{"formula": "MoPt3", "sg": "Pmmm", "case": "(110) surface, 4.5 Å film", "xc": "r2SCAN+SOC", "average DOS within approximately ±0.2 eV of the Fermi level [states/eV per atom]": 0.802}
{"formula": "MoPd3", "sg": "I4/mmm", "case": "(100) facet, 5.7 Å thin film", "xc": "rev-vdW-DF2", "work function Φ [eV]": 5.0}
{"formula": "CaCrF5", "sg": "C2/c", "case": "Y_{Ca} center, sublattice concentration 1/4", "xc": "HSE06", "theoretical maximum gap around the Fermi energy [eV]": 2.925, "theoretical gap between the highest occupied and lowest unoccupied levels [eV]": 0.324, "total magnetic moment per cell [Bohr magnetons]": 13, "largest local spin magnetic moment μ_spin [Bohr magnetons]": 3.254}
{"formula": "NbPt3Al2", "sg": "P4/mmm", "case": "(101) facet, 10.9 Å thin film", "xc": "PBEsol", "average DOS within approximately ±0.2 eV of the Fermi level [states/eV per atom]": 0.524}